Simulation summary

We ran r2SCAN on P in an interstitial position in β-trisilicon tetranitride (net charge: +2, unpaired electrons: 1) and found that its shortest P–N interatomic distance is 1.91 angstrom, its spring constant for stretching between phosphorus and the closest nitrogen atom is 3.2 eV/Å², its separation of phosphorus from its 2nd nearest neighbouring nitrogen atom is 1.92 angstrom, its k_stretch(P–N) for the 2nd closest N atom to P is 3.5 eV/Å², its shortest P–Si interatomic distance is 2.50 angstrom and its spring constant for stretching between phosphorus and the closest silicon atom is 6.8 eV/Å².